Computed values

Q: What does r²SCAN+U give for K2U3TaO12 in C2/m?
A: The shortest Ta–O distance is 1.98 Å, the shortest U–O distance is 2.06 Å and the shortest K–O distance is 2.82 Å.

Q: What does r²SCAN+U give for Mn6TaO12 in No. 148?
A: The shortest Mn–O distance is 1.89 Å and the shortest Ta–O distance is 1.92 Å.

Q: What does r²SCAN give for CaAuInGa in No. 36?
A: The shortest Au–Ga distance is 2.73 Å, the shortest Au–In distance is 2.82 Å and the shortest Ca–Au distance is 3.08 Å.

Q: What does r²SCAN give for YMg10Ag2 in No. 69?
A: The shortest Mg–Ag distance is 2.84 Å, the distance between nearest magnesium atoms is 2.87 Å and the shortest Y–Mg distance is 3.46 Å.

Q: What does r²SCAN give for FeCo3Ga2 in No. 123?
A: The shortest Fe–Co distance is 2.45 Å and the shortest Co–Ga distance is 2.48 Å.

Q: What does r²SCAN+rVV10 give for Y5Bi2 in No. 15?
A: The shortest Y–Bi distance is 3.07 Å.

Task: estimate the r²SCAN+rVV10 result for CsNb6I11 in P6322.
Answer: distance between nearest niobium atoms 2.77 Å, shortest Nb–I distance 2.88 Å and shortest Cs–I distance 4.06 Å

Q: What does r²SCAN give for Ni3Au2Zn4 in No. 12?
A: The distance between nearest zinc atoms is 2.45 Å, the shortest Ni–Zn distance is 2.55 Å and the shortest Au–Zn distance is 2.62 Å.

Q: What does r²SCAN give for Fe6NiIr in Cmmm?
A: The distance between nearest iron atoms is 2.49 Å, the shortest Fe–Ni distance is 2.49 Å and the shortest Fe–Ir distance is 2.52 Å.

Task: estimate the r²SCAN+U result for K5Co2O6 in C2/c.
Answer: shortest Co–O distance 1.76 Å and shortest K–O distance 2.58 Å

Q: What does r²SCAN+rVV10 give for La4SnTe2S in Imma?
A: The shortest La–S distance is 3.05 Å, the shortest La–Sn distance is 3.14 Å and the shortest La–Te distance is 3.22 Å.

Q: What does r²SCAN+rVV10 give for Tl2TmInBr6 in No. 146?
A: The shortest Tm–Br distance is 2.74 Å, the shortest In–Br distance is 3.15 Å and the shortest Tl–Br distance is 3.27 Å.

Q: What does r²SCAN give for Sr4PdPt in P4/mmm?
A: The shortest Sr–Pt distance is 3.19 Å and the shortest Sr–Pd distance is 3.22 Å.

Task: estimate the r²SCAN result for ScHf4NbSi4 in No. 83.
Answer: distance between nearest silicon atoms 2.43 Å, shortest Hf–Si distance 2.71 Å, shortest Nb–Si distance 2.74 Å and shortest Sc–Si distance 2.74 Å

Task: estimate the r²SCAN result for Ni2CoAl in No. 216.
Answer: shortest Ni–Al distance 2.45 Å, shortest Ni–Co distance 2.45 Å and distance between nearest nickel atoms 2.45 Å

Task: estimate the r²SCAN+U result for TlCa2PuBr8 in P2/m.
Answer: shortest Ca–Br distance 2.86 Å, shortest Pu–Br distance 2.86 Å and shortest Tl–Br distance 3.20 Å

Q: What does r²SCAN give for MgIn3 in No. 123?
A: The shortest Mg–In distance is 3.14 Å and the distance between nearest indium atoms is 3.32 Å.

Q: What does r²SCAN give for KRuF6 in R-3m?
A: The shortest Ru–F distance is 1.87 Å and the shortest K–F distance is 2.84 Å.

Task: estimate the r²SCAN+rVV10 result for CdIn2Cl4 in Pbam.
Answer: shortest Cd–Cl distance 2.59 Å and shortest In–Cl distance 2.98 Å

Q: What does r²SCAN give for Ba2Ag3AlGe4 in No. 115?
A: The shortest Ag–Ge distance is 2.69 Å, the shortest Al–Ge distance is 2.70 Å and the shortest Ba–Ag distance is 3.44 Å.

Q: What does r²SCAN give for Ba2Cu2In in No. 15?
A: The distance between nearest copper atoms is 2.56 Å, the shortest Cu–In distance is 2.88 Å and the shortest Ba–Cu distance is 3.32 Å.

Q: What does r²SCAN give for Nb2PtSn in No. 123?
A: The distance between nearest niobium atoms is 2.82 Å and the shortest Pt–Sn distance is 2.82 Å.

Q: What does r²SCAN give for HfCoRhPt in No. 47?
A: The shortest Co–Rh distance is 2.74 Å and the shortest Hf–Pt distance is 2.74 Å.

Task: estimate the r²SCAN result for Na2CuHgF6 in No. 14.
Answer: shortest Cu–F distance 1.89 Å, shortest Hg–F distance 2.12 Å and shortest Na–F distance 2.27 Å